At the optB88-vdW level, the (0001) surface plane of hexagonal Hf₂Se (space group P6₃/mmc) (12.2 Å thick layer) (remark: doubtful: it includes the strain energy of another functional's geometry) shows an E_surf of 2.6 J/m^2.
At the r2SCAN level, Ge substituting for Fe in hcp Fe (space group P63/mmc) (1 in 36) shows an a of 2.536 Å, a c-axis length of 4.388 Å, an average nearest-neighbor distance at the 12-coordinate dopant site of 2.595 Å and a relative change in volume per atom of 23.96 %.
At the PBEsol level, the Mn_Fe defect in tetragonal FeAl₃Si₂ (space group I4cm) (substituted fraction x = 1/4) shows an electronic density of states near the Fermi level (within about 0.4 eV) of 0.278 states/eV per atom.
At the r²SCAN+rVV10 level, a neutral S vacancy in Mo2SSe3 (space group Pmm2) (48-atom cell, from the pure elements) shows an energy of formation of 3.4 eV.